an adlayer of dmpd on Ru(10-15) (1.35 nm² cell, dmpd: 2,4-dimethylpentadienyl) was studied in RPBE//rev-vdW-DF2 (remark: not checked against measurements), where its mean formation energy per adsorbate (0.7 per nm², against CH4(g) and H2(g)) equals 5.69 eV, its mean formation energy per adsorbate (1.5 per nm², against CH4(g) and H2(g)) equals 6.00 eV, its mean formation energy per adsorbate (2.2 per nm², against CH4(g) and H2(g)) equals 7.29 eV and its mean formation energy per adsorbate (3.0 per nm², against CH4(g) and H2(g)) equals 7.75 eV.